Relaxed structures from a DFT study of N on O's site near the interface of Al2O3 on GaN(0001)

They can include metastable forms and reference structures, such as a clean host or a free molecule. Learned potentials proposed many of the starting structures, and made any amorphous part.

A periodic cell (Al104Ga150H8N151O157, net moment 1 μB), relaxed in HSE06:
570
Lattice="11.037 11.47 0 -11.92 11.47 0 -0.3313 -0.3754 23.6772" pbc="T T T"
N -3.618 5.495 0.047
N 2.991 12.37 0.01
N -4.058 16.972 0.043
N 0.355 21.562 0.039
N 2.528 4.008 0.067
N -0.524 4.781 0.125
N 0.783 10.068 0.067
N -3.174 13.93 0.119
N 8.299 13.925 0.121
N 2.084 15.478 0.084
N -0.963 16.258 0.127
N 0.338 1.689 0.196
N 4.746 6.271 0.177
N -4.519 8.557 0.155
N 6.96 8.558 0.153
N -7.574 9.369 0.188
N 3.896 9.368 0.182
N -5.38 11.646 0.239
N 6.097 11.645 0.242
N -0.102 13.156 0.206
N 4.305 17.74 0.173
N 1.679 7.06 0.263
N -1.442 7.823 0.306
N -2.327 10.891 0.285
N 9.158 10.892 0.279
N 1.243 18.536 0.257
N -1.873 19.306 0.289
Ga -8.932 10.633 0.743
Ga 2.538 10.629 0.746
Ga -6.758 12.959 0.675
Ga 4.726 12.961 0.697
Ga -9.759 13.67 0.698
Ga 1.717 13.672 0.718
Ga -4.562 15.213 0.676
Ga 6.913 15.209 0.682
Ga -7.61 15.942 0.749
Ga -1.002 3.007 0.774
Ga 1.226 5.238 0.8
Ga -1.904 5.995 0.809
Ga -4.923 6.751 0.773
Ga 3.476 7.578 0.822
Ga -5.811 9.832 0.83
Ga 5.661 9.83 0.825
Ga -0.517 11.333 0.807
Ga -1.442 14.483 0.779
Ga 3.872 15.942 0.755
Ga 0.784 16.718 0.806
Ga -2.342 17.478 0.802
Ga -5.364 18.224 0.774
Ga 3.039 19.048 0.821
Ga -0.099 19.831 0.833
Ga -0.952 22.809 0.799
Ga 0.332 8.344 0.855
Ga -2.797 9.085 0.889
Ga 8.684 9.087 0.881
Ga -3.619 12.205 0.857
Ga 7.86 12.199 0.855
N 2.114 2.205 2.671
N -0.976 2.974 2.724
N 4.306 4.493 2.713
N 1.228 5.263 2.743
N -4.949 6.79 2.734
N 6.531 6.79 2.733
N -8.937 10.626 2.708
N 2.538 10.625 2.713
N -0.527 11.377 2.748
N -6.734 12.916 2.666
N 4.746 12.916 2.68
N 1.669 13.677 2.684
N -1.418 14.446 2.728
N -4.523 15.203 2.677
N 6.954 15.201 2.681
N 3.864 15.964 2.718
N 0.786 16.737 2.747
N -0.965 22.847 2.74
N -1.867 6.014 2.758
N 3.435 7.566 2.758
N 0.35 8.328 2.784
N -2.757 9.094 2.812
N 8.723 9.094 2.804
N -5.831 9.858 2.766
N 5.645 9.857 2.762
N -3.632 12.166 2.783
N 7.848 12.163 2.78
N -2.307 17.489 2.752
N 2.995 19.037 2.758
N -0.088 19.804 2.768
Ga -8.487 12.41 3.342
Ga 2.99 12.408 3.347
Ga -6.279 14.69 3.332
Ga 5.199 14.691 3.34
Ga 0.355 1.7 3.358
Ga 2.55 3.978 3.361
Ga -0.536 4.75 3.389
Ga -3.64 5.5 3.364
Ga 4.762 6.276 3.357
Ga 1.673 7.042 3.398
Ga -1.425 7.802 3.397
Ga -4.524 8.57 3.408
Ga 6.956 8.572 3.403
Ga -7.61 9.361 3.374
Ga 3.867 9.36 3.374
Ga 0.794 10.113 3.406
Ga -2.301 10.886 3.405
Ga 9.181 10.885 3.398
Ga -5.412 11.659 3.37
Ga 6.068 11.656 3.371
Ga -0.089 13.17 3.366
Ga -3.194 13.958 3.375
Ga 8.285 13.956 3.372
Ga 2.107 15.451 3.367
Ga -0.978 16.224 3.39
Ga -4.079 16.972 3.361
Ga 4.321 17.747 3.36
Ga 1.231 18.518 3.395
Ga -1.862 19.277 3.389
Ga 0.355 21.585 3.401
N 0.349 1.693 5.315
N 2.541 3.984 5.319
N -0.535 4.749 5.341
N -3.631 5.517 5.315
N 4.76 6.291 5.311
N 1.665 7.041 5.345
N -1.419 7.807 5.345
N 6.967 8.588 5.345
N -7.612 9.357 5.324
N 3.866 9.357 5.325
N 0.783 10.106 5.349
N 9.186 10.881 5.344
N -5.402 11.652 5.319
N 6.077 11.652 5.319
N -8.495 12.406 5.302
N 2.981 12.407 5.306
N -0.095 13.163 5.323
N -3.181 13.94 5.331
N 8.299 13.941 5.327
N -6.276 14.695 5.294
N 5.201 14.696 5.298
N 2.098 15.454 5.324
N -0.978 16.219 5.343
N -4.071 16.987 5.313
N 4.317 17.761 5.313
N 1.222 18.513 5.343
N -1.857 19.278 5.339
N 0.344 21.576 5.344
N -4.514 8.588 5.35
N -2.296 10.882 5.351
Ga 4.316 4.5 5.925
Ga 6.531 6.796 5.949
Ga -6.733 12.919 5.948
Ga 4.744 12.918 5.948
Ga 3.873 15.97 5.929
Ga -0.087 -0.084 5.989
Ga 2.105 2.201 5.972
Ga -0.969 2.963 5.976
Ga 1.225 5.26 5.987
Ga -1.869 6.023 5.967
Ga -4.949 6.795 5.953
Ga -8.047 7.567 5.952
Ga 3.433 7.567 5.952
Ga 0.344 8.32 5.988
Ga -2.735 9.092 5.978
Ga 8.746 9.092 5.973
Ga -5.845 9.871 5.962
Ga 5.635 9.869 5.958
Ga -8.934 10.629 5.973
Ga 2.543 10.629 5.975
Ga -0.531 11.386 5.997
Ga -3.633 12.151 5.967
Ga 7.849 12.152 5.96
Ga 1.662 13.671 5.977
Ga -1.411 14.433 5.982
Ga -4.514 15.209 5.954
Ga 6.965 15.208 5.953
Ga 0.783 16.731 5.989
Ga -2.309 17.495 5.967
Ga -0.097 19.791 5.986
N 2.097 2.2 7.932
N -0.96 2.954 7.934
N -4.066 3.74 7.901
N 4.316 4.513 7.869
N -1.872 6.02 7.916
N -4.939 6.814 7.896
N 6.542 6.815 7.893
N -8.053 7.573 7.901
N 3.427 7.574 7.9
N 0.347 8.312 7.941
N -2.716 9.091 7.927
N -5.848 9.883 7.909
N 5.633 9.882 7.903
N -8.946 10.628 7.921
N 2.531 10.63 7.922
N -11.994 11.374 7.943
N -3.631 12.139 7.921
N 7.854 12.142 7.911
N -6.745 12.922 7.895
N 4.732 12.921 7.894
N 1.653 13.67 7.937
N -1.402 14.421 7.942
N -4.508 15.211 7.904
N 3.87 15.981 7.872
N -2.313 17.491 7.917
N -0.095 19.783 7.94
N -3.155 20.562 7.922
N 1.217 5.26 7.957
N -0.518 11.374 7.952
N 0.774 16.73 7.96
Ga -2.74 2.455 8.536
Ga 2.573 3.98 8.535
Ga -6.711 6.3 8.488
Ga 4.77 6.302 8.487
Ga -4.503 8.617 8.517
Ga 6.978 8.618 8.513
Ga -7.616 9.362 8.539
Ga 3.864 9.367 8.534
Ga 6.073 11.674 8.547
Ga -3.184 13.923 8.54
Ga -6.287 14.704 8.506
Ga 5.192 14.704 8.502
Ga 2.127 15.448 8.542
Ga 0.346 1.67 8.618
Ga -0.574 4.749 8.575
Ga -3.636 5.528 8.557
Ga 1.678 7.056 8.572
Ga -1.414 7.787 8.582
Ga -10.689 10.084 8.61
Ga 0.79 10.083 8.612
Ga -2.286 10.879 8.581
Ga 9.195 10.881 8.573
Ga -5.413 11.674 8.562
Ga -8.496 12.4 8.577
Ga 2.98 12.401 8.582
Ga -0.094 13.138 8.632
Ga -1.017 16.218 8.579
Ga -4.078 17 8.557
Ga 1.234 18.526 8.573
Ga -1.855 19.259 8.583
N -6.697 6.319 10.41
N 4.785 6.325 10.41
N -4.493 8.668 10.449
N 6.991 8.673 10.444
N -6.291 14.724 10.434
N 5.189 14.725 10.428
N -2.735 2.461 10.471
N 2.605 3.979 10.494
N -0.601 4.747 10.548
N -3.664 5.533 10.518
N -1.41 7.753 10.534
N -7.628 9.372 10.479
N 3.855 9.383 10.473
N -2.264 10.885 10.529
N 9.221 10.89 10.52
N -5.444 11.724 10.515
N 6.053 11.725 10.491
N -8.521 12.393 10.531
N 2.956 12.397 10.537
N -3.181 13.927 10.475
N 2.156 15.447 10.501
N -4.108 17.007 10.52
N -1.851 19.226 10.537
N 0.341 1.638 10.61
N 1.703 7.029 10.556
N -10.677 10.02 10.575
N 0.803 10.017 10.575
N -0.098 13.104 10.63
N -1.046 16.215 10.553
N 1.255 18.5 10.557
Ga -4.087 3.719 11.047
Ga 1.226 5.216 10.996
Ga -4.528 15.191 11.045
Ga 0.781 16.688 11.001
Ga -1.001 2.933 11.137
Ga 4.379 4.562 11.067
Ga -4.966 6.869 11.067
Ga 6.514 6.88 11.071
Ga -7.988 7.583 11.084
Ga 3.495 7.596 11.075
Ga -2.707 9.106 11.092
Ga 8.776 9.116 11.088
Ga -5.852 9.922 11.065
Ga 5.633 9.933 11.052
Ga -1.447 14.399 11.142
Ga 3.934 16.026 11.065
Ga 2.12 2.213 11.171
Ga 0.338 8.233 11.246
Ga -8.94 10.611 11.204
Ga 2.538 10.614 11.207
Ga -3.642 12.144 11.169
Ga 7.844 12.148 11.163
Ga -6.789 13 11.179
Ga 4.71 12.989 11.156
Ga 1.681 13.685 11.203
Ga -0.102 19.708 11.249
Ga -1.943 6.022 11.271
Ga -11.986 11.276 11.289
Ga -0.51 11.264 11.299
Ga -2.387 17.494 11.27
H -3.612 12.109 12.709
H 7.894 12.113 12.704
O 1.101 5.013 12.826
O -4.891 7.377 12.832
O 6.595 7.414 12.832
O 0.651 16.512 12.833
O -7.595 7.492 12.885
O 3.909 7.541 12.873
O -2.405 8.949 12.918
O -6.159 9.982 12.88
O 5.338 10.036 12.865
O 4.371 13.372 12.938
O -4.607 14.838 12.868
O 6.875 14.831 12.868
O 4.319 16.231 12.912
O -7.131 16.27 12.911
O -2.831 20.452 12.92
O 1.845 2.429 13.005
O -7.186 13.462 12.952
O 1.4 13.945 13.04
O -1.068 3.003 13.078
O -2.435 6.129 13.133
O 0.222 7.83 13.145
O -0.246 10.686 13.092
O -8.918 10.832 13.087
O 2.551 10.829 13.092
O -1.529 14.482 13.078
O -2.885 17.621 13.132
O -0.68 22.202 13.092
O -0.209 19.336 13.161
Al -3.336 7.662 13.667
Al -6.306 14.799 13.748
Al 5.156 14.761 13.736
Al -3.765 19.163 13.659
Al 0.546 3.562 13.772
Al -6.184 8.368 13.803
Al 5.311 8.43 13.797
Al 0.065 15.07 13.781
Al -2.744 2.91 13.873
Al 4.068 6.105 13.892
Al 0.853 6.368 13.922
Al 4.167 10.945 13.93
Al -3.2 14.378 13.89
Al 3.584 17.525 13.915
Al 0.395 17.858 13.936
Al -7.323 10.87 13.955
Al -0.912 9.182 14.068
Al -1.337 20.698 14.065
Al 1.129 11.084 14.318
Al -10.34 11.154 14.304
Al -9 13.85 14.439
Al 2.382 13.861 14.535
O 2.461 6.192 14.716
O -3.254 12.799 14.74
O -0.261 5.249 14.841
O -4.522 8.618 14.846
O 6.986 8.642 14.847
O 8.221 12.817 14.754
O -0.732 16.716 14.825
O 1.982 17.673 14.763
Al -2.118 5.741 14.914
Al -2.583 17.222 14.912
O -7.23 9.403 14.982
O 4.279 9.462 14.959
O -6.373 11.938 14.989
O 5.107 11.961 15.018
O -7.764 15.058 14.996
O 3.663 15.061 14.986
O -6.393 6.845 15.053
O 5.086 6.897 15.065
O -1.864 7.626 15.102
O -2.271 19.11 15.102
O 0.443 0.794 15.196
O -2.517 4.036 15.163
O 0.689 9.552 15.221
O -2.043 10.242 15.201
O 9.466 10.281 15.22
O -8.843 12.208 15.194
O -0.009 12.217 15.18
O 2.622 12.207 15.21
O -5.24 14.446 15.214
O 6.2 14.461 15.224
O -2.945 15.505 15.177
O 0.276 21.111 15.229
O 1.427 3.131 15.303
Al -1.767 11.961 15.357
Al 9.728 12.012 15.374
O 0.893 14.605 15.352
Al -4.885 12.639 15.575
Al 6.593 12.66 15.589
O -3.938 5.961 15.681
O -4.396 17.424 15.66
Al -3.524 9.64 15.921
Al 7.99 9.654 15.93
Al -4.99 7.325 16.122
Al 6.517 7.347 16.12
Al -4.019 4.237 16.273
Al -4.455 15.7 16.288
Al 2.497 6.523 16.449
O -4.216 11.097 16.543
O 7.269 11.099 16.548
Al -7.409 12.314 16.487
Al 4.074 12.321 16.5
Al 1.969 17.959 16.513
Al 0.674 2.045 16.621
Al -0.093 5.177 16.636
Al 4.111 9.191 16.645
Al 0.18 13.431 16.622
Al -0.612 16.527 16.627
Al -7.419 9.154 16.671
Al -7.587 15.426 16.722
Al 3.907 15.439 16.712
O -1.125 1.566 16.8
O 0.778 6.697 16.771
O -8.91 8.219 16.848
O 2.67 8.221 16.815
Al 0.944 8.884 16.845
O -1.592 12.92 16.817
O 0.302 17.944 16.917
Al 0.537 20.596 16.887
O -1.71 5.835 16.956
Al -1.92 7.607 17.034
O -2.195 17.3 16.954
Al -2.292 19.084 17.022
O -3.548 8.293 17.086
O 7.987 8.293 17.076
O -5.766 12.905 17.186
O 5.728 12.918 17.208
O -6.171 8.043 17.35
O -8.099 13.834 17.292
O 3.389 13.848 17.27
O 3.201 5.215 17.39
O 5.357 8.086 17.356
O -0.762 8.881 17.428
O -6.008 15.988 17.363
O 5.48 15.999 17.362
O 2.793 16.687 17.412
O -1.144 20.377 17.435
O 0.157 3.672 17.486
O -7.499 10.757 17.454
O 4.008 10.765 17.461
O -0.468 15.018 17.508
O -2.971 3.838 17.759
O -3.413 15.295 17.77
Al -1.971 2.451 18.024
Al -2.341 13.94 18.011
Al -4.767 11.838 18.062
Al 6.701 11.816 18.065
O -10.418 12.902 18.137
O 1.087 12.861 18.079
O 1.509 9.78 18.418
O -9.924 9.874 18.472
Al -2.418 5.355 18.704
O 8.057 12.632 18.742
O -3.417 12.66 18.738
Al -2.858 16.833 18.694
O -1.827 7.178 19.001
Al -8.598 13.803 18.986
Al 2.863 13.79 18.952
O -2.218 18.691 18.993
Al -6.415 7.682 19.069
Al 5.061 7.699 19.062
Al -1.191 9.35 19.091
Al 1.102 11.416 19.115
Al -1.636 20.79 19.113
O -5.566 10.801 19.242
O -0.642 11.06 19.239
Al -10.383 11.471 19.203
Al -6.03 16.119 19.188
Al 5.445 16.111 19.186
O 5.92 10.789 19.259
O 1.692 15.143 19.346
O -1.068 22.511 19.301
Al 0.331 3.481 19.352
O 2.164 3.688 19.389
Al 2.918 5.343 19.373
O -6.831 6.015 19.424
O 4.637 6.024 19.394
O 1.636 6.647 19.427
O -7.737 8.823 19.418
O 3.732 8.829 19.442
O -2.787 10.124 19.399
O 8.695 10.121 19.375
Al -7.386 10.66 19.354
Al 4.102 10.667 19.36
Al -0.133 14.947 19.385
O -1.212 16.435 19.447
Al 2.488 16.789 19.373
O -0.924 2.227 19.458
O -0.774 4.955 19.453
O 2.993 12.082 19.55
O -1.36 13.678 19.502
O 1.237 18.12 19.464
Al 1.912 8.454 19.641
O -8.523 12.08 19.598
Al 1.498 19.926 19.646
O -3.95 5.185 19.712
Al -2.063 11.988 19.677
Al 9.428 11.987 19.683
O -7.092 14.748 19.678
O 4.363 14.755 19.671
O -4.387 16.68 19.704
Al -0.241 6.668 19.829
Al -0.636 18.141 19.807
O -4.993 8.107 19.944
O 6.485 8.101 19.949
Al -4.368 9.694 19.874
Al 7.124 9.682 19.872
O 0.068 8.489 20.082
O -0.327 19.98 20.073
N 1.15 11.138 21.095
O -10.339 11.2 21.135
O 0.535 3.621 21.302
O 3.04 5.165 21.303
O -7.502 10.627 21.321
O 3.957 10.637 21.334
O 0.097 15.102 21.312
O 2.602 16.609 21.303
O -2.595 12.104 21.415
O 8.884 12.112 21.41
O -5.179 13.577 21.358
O 6.289 13.57 21.354
O 2.017 8.64 21.463
O -9.443 8.662 21.467
O -8.505 13.762 21.548
O 5.356 16.247 21.549
O -6.119 16.26 21.538
O -2.52 3.853 21.591
O -0.719 6.311 21.567
O -4.251 9.763 21.644
O 7.249 9.758 21.64
O 2.976 13.771 21.562
Al -6.672 14.424 21.562
Al 4.799 14.426 21.557
O -2.955 15.336 21.59
O -1.139 17.794 21.552
Al -3.886 5.123 21.655
O -3.48 6.914 21.733
O -6.659 7.647 21.746
O 4.821 7.65 21.749
Al -8.753 11.933 21.676
Al 2.745 11.965 21.727
Al -4.319 16.606 21.652
O -3.901 18.397 21.728
O -1.884 20.739 21.744
Al 2.238 3.653 21.843
O -1.472 9.24 21.777
Al 0.43 9.526 21.802
Al 0.038 21.073 21.767
Al -0.873 4.508 21.915
Al -4.859 8.072 21.894
Al 6.626 8.072 21.894
Al -3.567 13.613 21.911
Al 7.899 13.608 21.915
Al 1.795 15.121 21.87
Al -1.31 15.998 21.919
Al 4.474 5.906 21.996
Al -7.819 9.012 22.01
Al 3.646 9.008 22
Al 4.031 17.37 21.988
Al -2.723 10.476 22.142
Al 8.771 10.482 22.136
Al -2.291 19.001 22.14
Al -1.877 7.509 22.161
H -0.016 1.295 22.855
H 1.341 6.712 22.922
H -5.673 11.238 22.898
H 5.798 11.245 22.901
H -0.463 12.77 22.865
H 0.907 18.186 22.916
N -8.825 11.986 23.652
N -6.658 14.341 23.656
N 4.82 14.338 23.664
